First-principles data

## CoSi2 on Si, type B, 1/3 Al in plane 0, doped to 3 × 10²⁰ cm⁻³
PBE results
interfacial work of separation: 3.11 J m-2
E_F depth into the slab bands: 0.00 eV
log10 specific contact resistivity, n-type: -9.13 Ω cm²
log₁₀(p-type contact resistivity ρ_c): -8.87 Ω cm²